Calculated properties

We ran r²SCAN on a (11-20)-oriented Al2Cu3NiHf2 surface [P3m1, no. 156] (4.1-Å-thick slab) and found that its mean nearest-neighbour (NN) spacing is 2.536 Å, its z_max − z_min of the slab's atomic positions is 2.512 Å and its minimum interatomic distance is 2.436 Å.
When a (001)-oriented cerium niobate surface [I41/a, no. 88] (11.2-Å-thick slab) is calculated with TASK, the net magnetization is 0.2 μB per atom.
We ran LDA on a (100)-oriented rubidium copper trichloride surface [I4/mmm, no. 139] (13.6-Å-thick slab) (remark: doubtful: it includes the strain energy of another functional's geometry) and found that its surface energy σ is 0.3 J/m2.
We ran r²SCAN on N substituting for Se (site 1 of 2) in 4Hb-tantalum diselenide (1/24 substitution) (remark: doubtful: it includes the strain energy of another functional's geometry) and found that its ΔE_sub is 0.1 eV.
We ran r²SCAN on a sheet of ScTe3 [Cmcm] (2 layers) and found that its E_vac − EF is 4.7 eV.
We ran WC on Ga4Cu3Sr2Ge [P-4m2, no. 115] and found that its enthalpy of formation is -0.3 eV/atom.
We ran HSE on a neutral missing Se atom (site 1 of 3) in Ag2SrSiSSe3 [P1, no. 1] (supercell of 32 atoms) and found that its calculated widest band gap in the vicinity of the Fermi level is 1.908 eV and its calculated E_gap (HOMO-LUMO) is 1.908 eV.
We ran PBEsol+DMFT on a neutral Ba vacancy in Ba2CaRuO6 [I4/m] (30-atom cell) (remark: not the ground state) and found that its largest long-lived d-shell local moment in the paramagnetic state is 1.564 μ_B and its maximum short-time (τ = 0) d-shell moment is 2.134 μ_B.
We ran MACE-MPA-0 (machine-learned potential) on a nanosheet of TiPt3TeSe7 [Cm, no. 8] (1 monolayer) (remark: doubtful: it includes the strain energy of another functional's geometry) and found that its enthalpy of formation is -0.5 eV/atom.
When Cd substituting for In (next to 4 As) in ordered In0.6Ga0.4As0.4Sb0.6 [F222, no. 22] (1/9 substitution) is calculated with LDA (remark: doubtful: it includes the strain energy of another functional's geometry), the ΔE_sub is 0.6 eV.
We ran GGA-PBEsol on Sc substituting for Cd in stannite CdCu2SiTe4 [I-42m, no. 121] (1/4 substitution) (remark: doubtful) and found that its total spin magnetic moment of the cell is 0.259 μ_B and its maximum site-projected spin moment is 0.118 μ_B.
When the (100) surface of Mn2Zr2CGe2 [I4/mmm] (3.8 Å film) is calculated with r²SCAN, the net magnetization is 1.2 μB per atom.
When ordered BaMg0.25Zn0.75Ge [Imm2, no. 44] is calculated with rev-vdW-DF2 (remark: doubtful: it includes the strain energy of another functional's geometry), the enthalpy of formation is -0.5 eV/atom.
When Ti7FeIn4N4 [P-3m1] (middle pair) is calculated with rMS-RPBEl, the electronic DOS in a window of about ±0.4 eV centered on the Fermi energy is 0.518 states/eV per atom, the spin polarization near the Fermi level is -12.07 %, the total spin magnetic moment of the cell is 4.173 μ_B and the maximum site-projected spin moment is 2.342 μ_B.
We ran r2SCAN+SOC on HfZr7N8 [C2/m] and found that its electronic DOS in a window of about ±0.4 eV centered on the Fermi energy is 0.326 states/eV per atom.
When a (11-20)-oriented HgAs2 surface [P-3m1, no. 164] (5.5-Å-thick slab) is calculated with r²SCAN, the E_vac − EF is 4.3 eV.
When VNb3B4 [Cm, no. 8] is calculated with r2SCAN-L (remark: doubtful: it includes the strain energy of another functional's geometry), the energy of mixing ΔE_mix (reference states: NbB and VB, both in space group Cmcm) is 43.93 meV atom⁻¹.
We ran GAM on Ge substituting for Sb in Cu3SbS4 [P-43m, no. 215] (1/4 substitution) and found that its electronic DOS in a window of about ±0.4 eV centered on the Fermi energy is 0.471 states/eV per atom.
When La2AsTe [Pmmn, no. 59] is calculated with GGA-PBEsol, the electronic DOS in a window of about ±0.4 eV centered on the Fermi energy is 0.438 states/eV per atom, the shear modulus (VRH average) is 35.11 GPa, the VRH-averaged elastic modulus E is 89.48 GPa, the νH is 0.274, the longitudinal wave velocity of the polycrystalline aggregate is 4.159 km/s and the speed of sound (shear waves, polycrystal) is 2.320 km/s.
When Sn2RhLa6 [P31m, no. 157] is calculated with PBEsol+DMFT, the largest long-lived d-shell local moment in the paramagnetic state is 0.045 μ_B and the maximum short-time (τ = 0) d-shell moment is 1.227 μ_B.
We ran LDA on I substituting for S (3-fold site) in AgPbAsS3 [P21/c] (1 in 12) (remark: doubtful: it includes the strain energy of another functional's geometry) and found that its ΔE_sub is 0.3 eV.
When Al substituting for Pt in Pd2Pt6B [Fm-3m, no. 225] (1/24 substitution) is calculated with PET-MAD-S 1.6 (machine-learned potential), the ΔE_sub is -2.0 eV.
When a (010)-oriented Ir3B2 surface [Fdd2, no. 43] (9.0-Å-thick slab) is calculated with r2SCAN+SOC, the surface energy σ is 2.8 J/m2.
We ran GGA-PBEsol on barium tetrafluorobromate [I-4, no. 82] and found that its lattice constant a is 9.747 Å and its lattice parameter c is 8.009 Å.